Computed values

ωB97X-D3(BJ) gives gaseous SbI3 (name: antimony triiodide) a centre-to-ligand Sb–I distance of 2.663 Å and an I–Sb–I angle of 98 deg.